r2SCAN run on intermetallic Hf2RhAu (P4/mmm) finished: electronic density of states N(E_F) with SO coupling = 0.78 per eV per atom
r2SCAN+rVV10 run on yttrium bismuth telluride Y4BiTe3 (Cmmm) finished: reflectivity (450 nm) = 27 %, reflectivity (550 nm) = 23 %, reflectivity (633 nm) = 19 %, reflectivity (650 nm) = 18 %
r2SCAN+rVV10 run on F7 O4 Rb1 Re2 (P2/c) finished: theoretical E_g^dir = 3.66 eV, theoretical E_g (with SOC) = 3.54 eV
HSE06 run on Bi2 Sb1 Se6 Tl3 (C2/m) finished: theoretical E_gap = 0.30 eV
r2SCAN run on intermetallic Fe6Ni5Rh (Cmmm) finished: magnetization = 1.81 T, spin polarization at the Fermi level = -57 %
r2SCAN run on yttrium chromium silicide Y2Cr3Si4 (P21/c) finished: largest magnetic moment from the spin density integrated over an atomic sphere = 2.93 Bohr magnetons, average spin splitting within 1 eV below the valence band maximum = 0.046 eV, average spin splitting within 1 eV above the conduction band minimum = 0.045 eV, maximal spin polarization P of the charge current = 20 %, energy by which the best altermagnetic configuration is favored over the best non-altermagnetic one = 8.8 meV per magnetic atom
r2SCAN run on palladium tin germanide Pd7SnGe2 (I4/mmm) finished: heat of formation = -0.49 eV atom⁻¹
r2SCAN run on Ca3In2Sn3 (Cmcm) finished: principal EFG component V_zz at the In site = 3.42 ×10²¹ V/m², quadrupole asymmetry parameter for indium = 0.61, In quadrupolar coupling constant C_Q (absolute value) = 63.8 MHz, highest In NQR frequency = 10.3 MHz